Computed values

| crystal | symmetry | system | theory | remark | result | observed |
|---|---|---|---|---|---|---|
| CsCuC₂ | P4₂/mmc | - | r²SCAN+D3(BJ) | - | theoretical direct gap Eg,dir 1.772 eV | - |
| PbSi₂ | P2/m | on the lattice of SnSi2 | HSE06 | - | theoretical energy band gap 0.00 eV | - |
| B₄P₂AsSb | Amm2 | - | PBEsol | without LO-TO splitting | top zone-centre optical mode 746 cm⁻¹ | - |
| SrCu2O2 | I41/amd | - | PBEsol | - | isotropic average of the lattice thermal conductivity tensor at 300 K 2.239 W m-1 K-1; κ_lat ⊥ c at 300 K 2.137 W m-1 K-1; lattice thermal conductivity parallel to c (300 K) 2.442 W m-1 K-1; average lattice thermal conductivity of the isotopically pure crystal at 300 K 2.246 W m-1 K-1 | - |
| beta-tin | - | -3.6% uniaxial strain along [100] | TPSS | - | theoretical energy band gap 0.00 eV | unstrained Sn (I41/amd): band gap = 0 eV (a metal, no gap) |
| NaLaSe₂ | R3̄m | - | PET-MAD-S 1.6 (machine-learned potential) | - | formation energy per atom -2.05 eV per atom | - |
| ordered PtS₀.₅Se₁.₅ | Cm | at 4 GPa | HSE06+D3(BJ) | - | density of states within about 0.2 eV of the Fermi energy 0.104 states/eV per atom | - |
| ordered In₀.₇₅Ga₀.₂₅N | Pm | - | GFN1-xTB (tight binding) | - | softest optical mode frequency at q = 0 (negative if unstable) 67.47 cm⁻¹ | - |
| Ti₄RuCu | P4/mmm | - | r²SCAN | - | V/N 15.3 Å³ per atom | - |
| CaSe₃ | Pc | - | rev-vdW-DF2 | doubtful: it includes the strain energy of another functional's geometry | formation energy per atom -0.95 eV per atom | - |
| ordered In₀.₅Al₀.₅S | C2/c | - | HSE06 | - | theoretical direct gap Eg,dir 1.623 eV | - |
| Nb₃CrC₄ | Pm3̄m | -1% biaxial strain in the (001) plane | HSE06 | - | softest optical mode frequency at q = 0 (negative if unstable) 203.2 cm⁻¹ | - |
| CoNi₃Pd₂ | P2/m | - | PBEsol+SOC | - | magnetization M 0.73 μ_B/atom | - |
| Nb₂GaSb₃ | P4̄m2 | - | HSE06 | - | softest optical mode frequency at q = 0 (negative if unstable) 93.29 cm⁻¹ | - |
| ScNi₄Sb | F4̄3m | - | LDA | - | V/N 12.8 Å³ per atom | - |
| BaNiF6 | R-3 | - | r²SCAN | - | CBM effective mass 2.85 m0 | - |
| ordered In₀.₆Ga₀.₄P₀.₂As₀.₈ | Imm2 | - | HSE06 | - | theoretical direct gap Eg,dir 0.706 eV; mh* (harmonic average over directions) 0.109 m0 | - |
| La2PdCu | Amm2 | - | HSE06 | - | transverse acoustic velocity vT in polycrystalline form 1.341 km/s; elastic Debye temperature θD 152.5 K | - |
| AgBiSF2 | Cmcm | - | TASK | - | theoretical energy band gap 3.34 eV | - |
| BaRuAs | P4/nmm | - | r²SCAN | - | formation energy per atom -0.78 eV per atom | - |
| blue gold (AuIn₂) | - | +1.6% uniaxial strain along [111] | PET-OMAD-S (machine-learned potential) | - | strain energy per atom 0.828 meV/atom; tension-positive uniaxial stress 0.736 GPa | - |
| NiAg₅ | Cmmm | - | PBEsol | - | elastic Debye temperature θD 258.5 K | - |
| NaLi₂LaP₂ | P3̄m1 | - | PET-OMat-S+D3(BJ) (machine-learned potential) | - | GH 48.00 GPa; VRH-averaged elastic modulus E 112.7 GPa; C11 128.5 GPa; C12 25.32 GPa; C13 28.53 GPa; C33 98.96 GPa | - |
| ordered Zr₀.₅Ti₀.₅MoS₄ | Cm | - | GFN1-xTB (tight binding) | doubtful: it relaxed to a cell whose proportions differ from the given one's by over 8% | bulk modulus B0 49 GPa | - |
| TaMo3 | Immm | - | MACE-MPA-0 (machine-learned potential) | - | V/N 16.3 Å³ per atom | - |
| Pd₃Te₂ | R32 | - | HISS | - | V/N 21.3 Å³ per atom | - |
| YSc₂InN | P4/mmm | +1.5% uniaxial strain along [110], other dimensions held | PBEsol | - | density of states within about 0.2 eV of the Fermi energy 0.464 states/eV per atom; strain energy per atom 2.966 meV/atom; tension-positive uniaxial stress 3.309 GPa | - |
| ScGeSbSe₄ | R3m | - | HSE06 | doubtful: it includes the strain energy of another functional's geometry | formation energy per atom -0.80 eV per atom | - |
| LiCuAl₂Te₄ | I4̄ | - | PBEsol | - | bulk modulus B0 42 GPa | - |
| Lu₂PbI₂ | R3̄m | -0.75% biaxial strain in the (0001) plane | HSE06+D3(BJ) | - | V/N 32.0 Å³ per atom | - |
| ordered Si₀.₇₅Ge₀.₂₅S₁.₅Se₀.₅ | P1 | - | optB88-vdW | - | formation energy per atom -0.64 eV per atom | - |
| Au2SnS3 | Cc | - | HISS+SOC | - | CBM effective mass 0.47 m0 | - |